First-principles data

GW (G0W0 from PBE) predicts that Al2SbAs in P-4m2 has a theoretical E_g (direct) of 1.344 eV.
GGA-PBEsol gives hexagonal ordered Ta0.5Nb0.5P in P-6, #174 a density of 7.904 g/cc, a nearest-neighbor distance averaged over all atoms of 2.426 angstrom, a lattice parameter a of 6.125 angstrom, a c of 6.515 angstrom and an average of the 5 shortest interatomic distances from the P site of 2.478 angstrom.
GGA-PBEsol gives monoclinic ordered W0.25Mo0.75 in P2/m, #10 (-2.4% uniaxial strain parallel to [001]) an electronic density of states near the Fermi level (within about 0.2 eV) of 0.569 states/eV per atom, an average v_F of 7.189 10⁵ m/s and an axial stress under uniaxial loading (tensile positive) of -9.446 GPa.
WC predicts that an isolated sheet of ordered MoSe0.5Te1.5 (uniaxial Δa/a_0 = -0.5%, with a the shortest lattice vector) has a theoretical band gap of 1.17 eV.